{"compound": "rhombohedral F2 Tl1 V1", "space_group": "R-3m", "method": "r²SCAN", "net magnetic moment μ [Bohr magnetons per atom]": 0.7}
{"compound": "Ti3Pd4In2", "space_group": "P-3m1", "system": "(10-10) surface, 7.7 Å film", "method": "PBEsol+SOC", "net magnetic moment μ [Bohr magnetons per atom]": 0.1}
{"compound": "orthorhombic Co4 Ni1 Pt1", "space_group": "Pmm2", "method": "r²SCAN", "net magnetic moment μ [Bohr magnetons per atom]": 1.4}
{"compound": "Al4 Mn1", "system": "thin film exposing the (110) face, film thickness ~9 Å, {210}-oriented with respect to the parent cubic axes, In in place of the outermost Al", "method": "optPBE-vdW", "net magnetic moment μ [Bohr magnetons per atom]": 0.3}
{"compound": "tetragonal Cu2 Ge2 U1", "space_group": "I4/mmm", "method": "PBEsol+SOC", "net magnetic moment μ [Bohr magnetons per atom]": 0.4, "experimental value": "saturation moment per atom 0.176 μB"}
{"compound": "tetragonal O1 V1", "space_group": "P4/nmm", "system": "(001) face, 4.5 Å thin film", "method": "PBEsol+U", "net magnetic moment μ [Bohr magnetons per atom]": 1.5}
{"compound": "tetragonal As2 Fe4 Sc1", "space_group": "P42/mnm", "system": "(100) face, 3.5 Å thin film", "method": "LDA", "net magnetic moment μ [Bohr magnetons per atom]": 1.2}
{"compound": "monoclinic C1 Ge2 La2 Mn2", "space_group": "C2/m", "system": "(010) face, 10.2 Å thin film", "method": "r²SCAN", "net magnetic moment μ [Bohr magnetons per atom]": 1.0}
{"compound": "tetragonal As2 Fe1 U1", "space_group": "P4/nmm", "system": "(100) face, 5.9 Å thin film", "method": "PBEsol", "remark": "doubtful", "net magnetic moment μ [Bohr magnetons per atom]": 0.3}
{"compound": "trigonal Cr1 I6 Tl1 V1", "space_group": "P312", "system": "(11-20) face, 7.1 Å thin film", "method": "LDA", "net magnetic moment μ [Bohr magnetons per atom]": 0.7}
{"compound": "tetragonal Cs4 O4 Rh1", "space_group": "I4/m", "system": "(100) face, 17.2 Å thin film", "method": "SCAN+rVV10", "remark": "not the ground state", "net magnetic moment μ [Bohr magnetons per atom]": 0.3}
{"compound": "tetragonal Fe1 Ir2 Pt1", "space_group": "I-4m2", "system": "(100) face, 3.8 Å thin film", "method": "BLYP", "net magnetic moment μ [Bohr magnetons per atom]": 0.9}
{"compound": "hexagonal Ca5 Ir3 O6 S6", "space_group": "P-62m", "method": "PBEsol", "net magnetic moment μ [Bohr magnetons per atom]": 0.2}
{"compound": "GdCu", "space_group": "Pm-3m", "method": "WC", "net magnetic moment μ [Bohr magnetons per atom]": 3.6}
{"compound": "monoclinic Ag1 Mn2 Pd6", "space_group": "C2/m", "system": "(001) face, 7.8 Å thin film", "method": "WC", "remark": "not the ground state", "net magnetic moment μ [Bohr magnetons per atom]": 1.1}
{"compound": "tetragonal Fe4 Ni1 Pt4", "space_group": "I4/mmm", "method": "OFR2", "net magnetic moment μ [Bohr magnetons per atom]": 1.5}